First-principles data

VNbLi₂F₆ (R3) | r2SCAN (remark: doubtful) | hole effective mass mh* harmonically averaged over directions: 2.946 m_e